According to MS-B86bl, LaAu4 in I4/mmm has a density of states within about 0.2 eV of the Fermi level of 0.363 states/eV per atom.

At the PBEsol level, tetragonal PdTa in P4/nmm, #129 shows a density of states within about 0.2 eV of the Fermi level of 0.547 states/eV per atom, a mean Fermi velocity of 4.504 10⁵ m/s, a Drude plasma energy (mean over directions) of 4.934 eV, a Drude plasma energy (in the basal plane) of 5.386 eV, a Drude plasma energy (along c) of 3.877 eV and a resistivity times mean free path, ρλ (mean over directions) of 11.50 10⁻¹⁶ Ω m².